DFT results

Task: estimate the r2SCAN result for MoRu (C2/m, #12).
Answer: worst-axis resistivity scaling figure of merit ρ_0 × λ 12.3 ×10⁻¹⁶ Ω m²

Task: estimate the r²SCAN+rVV10 result for Ga₂InTe₄ (P4̄2m, #111).
Answer: N(E_F) with SOC 0.37 per eV per atom

Task: estimate the r2SCAN result for BaGa₆Pt (P4/mmm, #123).
Answer: interband imaginary permittivity ε″ at 3 eV 16 and interband imaginary permittivity ε″ at 5 eV 6.5

Task: estimate the r²SCAN+rVV10 result for La₂MnSb₄ (P4̄m2, #115).
Answer: mean energy of the filled antimony 5s states measured from the Fermi level -9.12 eV, Sb 5p PDOS per atom integrated over occupied states 3.6 and mean energy of the filled antimony 5p states measured from the Fermi level -2.36 eV